Calculated properties

| compound | symmetry | method | result |
|---|---|---|---|
| Ni4BaO8 | R-3m | AM05+U | density of states within about 0.4 eV of the Fermi energy 0.232 states/eV per atom; spin polarization near E_F 10.87 %; maximum atom-resolved spin moment 1.740 μ_B |
| Pd4ZrHf3Ge4 | Pm | HSE06 hybrid DFT | calculated energy band gap 0.00 eV |